Compound & System & Functional & Remark & Conduction band minimum below the vacuum level [eV] \\
\hline
InTe & isolated sheet & hybrid DFT (HSE06) & - & 3.58 \\
MoSTe & isolated sheet, bilayer, one layer rotated by 180°, S at the hollow site & PBE+D3(BJ) & doubtful & 3.30 \\
O$_{2}$W & isolated sheet & rev-vdW-DF2 & - & 5.26 \\
Ge2SbBiSe5 & sheet & RPBE & doubtful & 4.28 \\